DFT results

monoclinic ordered In0.125Al0.875As0.875P0.125 [Cm, monoclinic] by PBEsol => V/N 23 Å^3/atom
triclinic silver dimolybdate, +1% (100) biaxial strain by PBEsol (remark: doubtful) => CBM effective mass 1.36 m_0
Pt4CoAl5 [P4/mmm], +4.5% shear strain between [001] and [100] by LDA (remark: doubtful: the run may have ended in a false, metastable or unconverged electronic or spin state) => spin polarization around the Fermi energy -4.88 %, highest spin moment of any atom 0.357 μB
rhombohedral Y5SeP4 [R-3m, rhombohedral] by r2SCAN => mass density 4.645 g/cm3, mean nearest-neighbour (NN) spacing 2.810 Å, lattice parameter a 4.026 Å, c 49.46 Å, average distance from the Y site to its 6 nearest neighbors 2.851 Å